ordered Sn0.125Ge0.875 (Amm2, #38) / PET-MAD-S 1.6 (machine-learned potential) / cell volume per atom 25.9 A^3/atom